DFT results

compound  system  method  remark  result
CHCHCHC adsorbed on Al-terminated γ-TiAl(110)  -  optB88-vdW//rev-vdW-DF2  the same calculation in rev-vdW-DF2 missed its lab check  formation energy relative to CH4(g) and H2(g) 3.74 eV
amorphous SiO2 with 4.1 OH/nm²  band of the C-C stretch of CH bonded to two C and Hf (mixed with the skeletal bend at Hf bonded to five C, N and two O; the lower in wavenumber of 2 such; one mode per cell) at the reacting site after the step O-H* + O-Hf(C5H5)(NMe2)2* → (O)2Hf(C5H5)(NMe2)* + HNMe2 (earlier: HfCp(NMe2)3 binds at O-H and loses NMe2 as HNMe2), 1.5 nm² cell  PBEsol  one small patch, and a learned potential made the glass; the product may have lower forms  ⟨d⟩ of the stretching bonds 1.420 angstrom